scheelite-type praseodymium arsenate
functional: PBEsol
energy to lift an f electron into the empty bands, in the Hubbard-I limit: 5.4 eV

NpTi₂O₆ (C2/m)
functional: PBEsol
energy to lift an f electron into the empty bands, in the Hubbard-I limit: 6.5 eV

Nd2S3 (Pnma)
functional: PBEsol
energy to lift an f electron into the empty bands, in the Hubbard-I limit: 6.0 eV

SrGd₂O₄ (Pnma)
functional: PBEsol
energy to lift an f electron into the empty bands, in the Hubbard-I limit: 8.8 eV